Simulation summary

Calculations on neutral Ni on the Ga site (4-fold site) in SrPtNiGa₂ (P4/nmm) (30-atom cell) with r²SCAN yield a mean outward shift of the defect site's first shell of neighbours of 0.008 Å and a largest shift of a host atom of 0.079 Å. Calculations on the (101̄0) surface plane of Sc₂ZrN₃ (P3̄m1) (13.8 Å film) with GGA-PBEsol yield a surface energy of 3.0 J/m². With r²SCAN, we obtain for a Cl dopant on an O site in a sheet of nickel(IV) oxide (1 in 24) a net spin moment of the cell of 1 μB. With r²SCAN, we obtain for a neutral vacancy on the Mg sublattice in Mg₂WPd₉ (P4/mmm) (48-atom cell) a density of states within about 0.4 eV of the Fermi level of 0.691 states/eV per atom. With r2SCAN+SOC, we obtain for Au4Cu2LiZn2 (C2/m) a formation energy of -0.2 eV per atom. With PET-MAD-S 1.6 (machine-learned potential), we obtain for HfZrSbAs (P3̄m1) a shear modulus (Hill average) of 58.52 GPa, a Young's modulus (Hill average) of 148.6 GPa, an elastic constant C11 of 155.4 GPa, an elastic constant C12 of 70.41 GPa, an elastic constant C13 of 89.51 GPa and an elastic constant C33 of 163.7 GPa. With HSE, we obtain for an Ir dopant on a Hf site (10-fold site) in Hf₃Te₂ (I4/mmm) (1 in 15) (remark: doubtful: it includes the strain energy of another functional's geometry) a substitution energy of 0.3 eV. Calculations on P substituting for O (4-fold site) in MgCuVO4 (Cmcm) (1 in 16) with WC (remark: doubtful: the moment doesn't fit the electron count, so bands are partly filled on this k-mesh) yield a net spin moment of the cell of 0.509 μB and a largest spin moment on one atom of 0.118 μB. With GGA-PBEsol, we obtain for a neutral vacancy on the Hg sublattice in CdHg₂S₃ (Cm) (30-atom cell, from the pure elements) a formation energy of 2.6 eV. With r²SCAN, we obtain for a Co dopant on a Si site in CrB-type zirconium monosilicide (1 in 12) a density of states within about 0.4 eV of the Fermi level of 0.445 states/eV per atom. With vdW-DF3-opt1, we obtain for the (100) surface of Pd2CuIn (I4/mmm) (4.1 Å film) a calculated band gap of 0.0 eV. Calculations on the (11-20) surface of YTlSSe (P63mc) (10.1 Å film) with HISS yield a calculated smallest direct gap of 2.736 eV. With TM, we obtain for the (001) surface of Cd2CuP2O8 (P-1) (13.0 Å film) (remark: doubtful: it includes the strain energy of another functional's geometry) a surface energy of 0.5 J/m². Calculations on a neutral vacancy on the As sublattice in monazite-type lanthanum orthoarsenate (P2₁/c) (24-atom cell) with GW (G0W0@r2SCAN) yield a calculated widest gap near the Fermi level of 4.387 eV and a calculated gap between filled and empty levels of 4.387 eV. With PET-OMat-S+D3(BJ) (machine-learned potential), we obtain for a neutral H interstitial in ScAl4N5 (Cm) (50-atom cell, from the pure elements) a formation energy of 0.5 eV. With LDA, we obtain for NpS2 (P4/nmm) a magnetic moment of 1.2 μB per atom.